Computed values

Q: What does PBEsol+DMFT give for the (11-20) surface of TiCo2P2 (space group P-3m1) (3.6 Å film) (remark: doubtful: the result may owe much to the strain of another method's geometry)?
A: The largest persistent d-electron local moment in the paramagnet is 1.029 μB and the mass enhancement m*/m is 3.420.

Q: What does PBEsol+DMFT give for the (11-20) facet of Ni2 Rh1 Te6 (space group P-31m) (6.7 Å film)?
A: The largest persistent d-electron local moment in the paramagnet is 0.131 μB, the maximum short-time (τ = 0) d-shell moment is 1.163 μB and the mass enhancement m*/m is 1.190.

Task: estimate the PBEsol+DMFT result for Nb2 O6 Sc1 (space group P21/c).
Answer: largest persistent d-electron local moment in the paramagnet 0.204 μB, maximum short-time (τ = 0) d-shell moment 1.407 μB and mass enhancement m*/m 1.220

Q: What does PBEsol+DMFT give for Ti6MoCo5 (space group Immm)?
A: The largest persistent d-electron local moment in the paramagnet is 0.386 μB, the maximum short-time (τ = 0) d-shell moment is 1.685 μB and the mass enhancement m*/m is 1.501.

Q: What does PBEsol+DMFT give for a neutral vacant tungsten site (Va_W) in S3 Se1 V1 W1 (space group Imm2) (24-atom cell)?
A: The largest persistent d-electron local moment in the paramagnet is 0.492 μB and the maximum short-time (τ = 0) d-shell moment is 1.833 μB.

Task: estimate the PBEsol+DMFT result for In1 O4 Ru1 (space group P2/c) (remark: not the ground state).
Answer: largest persistent d-electron local moment in the paramagnet 2.306 μB and maximum short-time (τ = 0) d-shell moment 2.631 μB

Q: What does PBEsol+DMFT give for Ta2MoW2CrN6 (space group C2/m)?
A: The largest persistent d-electron local moment in the paramagnet is 0.535 μB, the maximum short-time (τ = 0) d-shell moment is 1.848 μB and the mass enhancement m*/m is 1.254.

Task: estimate the PBEsol+DMFT result for a neutral vacant oxygen site (Va_O) (next to 3 Cr and 1 Mn) in Cr3 Fe1 Mn2 O8 (space group R-3m) (28-atom cell).
Answer: largest persistent d-electron local moment in the paramagnet 4.832 μB and maximum short-time (τ = 0) d-shell moment 4.850 μB

Task: estimate the PBEsol+DMFT result for MgMn2P2O8F2 (space group P-1).
Answer: largest persistent d-electron local moment in the paramagnet 3.943 μB and maximum short-time (τ = 0) d-shell moment 4.010 μB

Task: estimate the PBEsol+DMFT result for a magnesium substitutional on molybdenum (Mg_Mo) in γ-MoC (space group P-6m2) (1 in 18).
Answer: largest persistent d-electron local moment in the paramagnet 0.075 μB and maximum short-time (τ = 0) d-shell moment 1.713 μB

Task: estimate the PBEsol+DMFT result for an indium substitutional on manganese (In_Mn) in Cl6 Mn1 Sn1 Tl2 (space group R-3) (1 in 4) (remark: not the ground state).
Answer: largest persistent d-electron local moment in the paramagnet 4.848 μB and maximum short-time (τ = 0) d-shell moment 4.864 μB

Task: estimate the PBEsol+DMFT result for FeGa3 (space group P42/mnm).
Answer: largest persistent d-electron local moment in the paramagnet 0.000 μB and maximum short-time (τ = 0) d-shell moment 1.670 μB

Q: What does PBEsol+DMFT give for a copper substitutional on zinc (Cu_Zn) in Al1 Co2 Hf2 Pt2 Zn1 (space group P-4m2) (1 in 4)?
A: The largest persistent d-electron local moment in the paramagnet is 0.875 μB and the maximum short-time (τ = 0) d-shell moment is 1.549 μB.

Q: What does PBEsol+DMFT give for TaMoS4 (space group P1)?
A: The largest persistent d-electron local moment in the paramagnet is 0.176 μB and the maximum short-time (τ = 0) d-shell moment is 1.749 μB.

Q: What does PBEsol+DMFT give for a vanadium substitutional on aluminum in chalcopyrite AgAlS2 (space group I-42d) (1 in 8)?
A: The largest persistent d-electron local moment in the paramagnet is 2.021 μB and the maximum short-time (τ = 0) d-shell moment is 2.312 μB.

Q: What does PBEsol+DMFT give for neutral antisite antimony on the titanium sublattice (Sb_Ti) (14-fold site) in Co1 Sb2 Ti6 (space group P-62m) (27-atom cell)?
A: The largest persistent d-electron local moment in the paramagnet is 0.208 μB and the maximum short-time (τ = 0) d-shell moment is 1.699 μB.

Q: What does PBEsol+DMFT give for the (100) facet of B1 Co1 N1 Sc1 (space group P4/nmm) (6.6 Å film)?
A: The largest persistent d-electron local moment in the paramagnet is 0.287 μB, the maximum short-time (τ = 0) d-shell moment is 1.456 μB and the mass enhancement m*/m is 1.331.

Task: estimate the PBEsol+DMFT result for Co2 Cu1 Ru1 (space group R3m).
Answer: largest persistent d-electron local moment in the paramagnet 1.052 μB and maximum short-time (τ = 0) d-shell moment 1.712 μB

Q: What does PBEsol+DMFT give for Al5 Co2 Ni2 Pt1 (space group Cm)?
A: The largest persistent d-electron local moment in the paramagnet is 0.365 μB, the maximum short-time (τ = 0) d-shell moment is 1.353 μB and the mass enhancement m*/m is 1.468.

Q: What does PBEsol+DMFT give for Al6 Mo1 Nb1 (space group C2/m)?
A: The largest persistent d-electron local moment in the paramagnet is 0.397 μB and the maximum short-time (τ = 0) d-shell moment is 1.750 μB.

Task: estimate the PBEsol+DMFT result for L12 CrPt3 (space group Pm-3m).
Answer: largest persistent d-electron local moment in the paramagnet 3.358 μB and maximum short-time (τ = 0) d-shell moment 3.642 μB

Q: What does PBEsol+DMFT give for weberite Na2NiGaF7 (remark: not the ground state)?
A: The largest persistent d-electron local moment in the paramagnet is 1.926 μB and the maximum short-time (τ = 0) d-shell moment is 1.945 μB.

Q: What does PBEsol+DMFT give for Cs2NaTiBr6 (space group Fm-3m)?
A: The largest persistent d-electron local moment in the paramagnet is 1.011 μB and the maximum short-time (τ = 0) d-shell moment is 1.425 μB.

Task: estimate the PBEsol+DMFT result for the (001) facet of As2 Ca1 Co4 (space group P42/mnm) (9.0 Å film).
Answer: largest persistent d-electron local moment in the paramagnet 1.096 μB, maximum short-time (τ = 0) d-shell moment 1.668 μB and mass enhancement m*/m 2.489